TaCu (space group P4/nmm, tetragonal)
functional: DFT-r2SCAN
mean atomic volume: 15.0 Å³/atom

Ti$_3$WNi$_2$ (space group P4/mmm, tetragonal)
functional: DFT-PBEsol
softest optical mode frequency at q = 0 (negative if unstable): 93.97 1/cm

Li$_2$PdGa (space group F-43m, cubic)
functional: DFT-PBEsol
electronic density of states near the Fermi level (within about 0.2 eV): 0.358 states/eV per atom
average electron speed at the Fermi level: 8.669 10⁵ m/s
direction-averaged Drude plasma frequency: 7.459 eV
directionally averaged resistivity–mean free path product: 8.202 10⁻¹⁶ Ω m²

AgCu$_2$SbO$_4$ (space group I-42m, tetragonal)
functional: DFT-r2SCAN
remark: doubtful: it relaxed to a cell whose proportions differ from the given one's by over 8%
mean atomic volume: 13.5 Å³/atom

tantalum(IV) selenide (TaSe$_2$) (space group R-3m, rhombohedral), -2.25% strain along [11-20], no Poisson relaxation
functional: r2SCAN+D3(BJ)
theoretical band-gap energy: 0.00 eV
measured: unstrained TaSe2 (2H, P63/mmc): band gap 0 eV (a metal, no gap)

Fr2Au2SeS (space group Amm2)
functional: DFT-PBEsol
mean atomic volume: 35.5 Å³/atom

BaGaAlSe4 (space group P4/nbm)
functional: MACE-MPA-0 (machine-learned potential)
mean atomic volume: 30.1 Å³/atom

rock-salt CaO (space group Fm-3m), +5.4% shear strain between [110] and [001]
functional: DFT-PBEsol
theoretical band-gap energy: 3.44 eV
measured: unstrained CaO (Fm-3m): band gap 6.9 eV (direct, from optical data)

gamma′-Pt$_3$Al, biaxially strained by +1.6% in the (110) plane, cell otherwise fixed
functional: HISS+SOC
remark: without LO-TO splitting
highest-frequency Γ mode without LO–TO splitting: 208 1/cm

Ti$_2$N$_2$O (space group I4/mmm, tetragonal)
functional: M06-2X
theoretical lowest direct bandgap: 5.038 eV

Ni$_4$Ga$_4$SiGe (space group C2/m, monoclinic)
functional: DFT-PBEsol
mean atomic volume: 13.3 Å³/atom

Cd$_2$ScZn (space group F-43m, cubic)
functional: DFT-r2SCAN
electron-phonon coupling constant λ: 0.319
conduction-electron mean free path at 300 K: 9.937 nm